First-principles data

band alignment (HSE06, as a correction to r2SCAN+rVV10) run on ilmenite-type lithium metaarsenate(0001) surface, against: InP finished: electron injection barrier from InP at the most stable face (HSE06) = 2.45 eV, Ev(InP) − Ev (HSE06, lowest-energy facet) = 1.99 eV, HSE06 min(CBO, VBO) vs. InP = 1.99 eV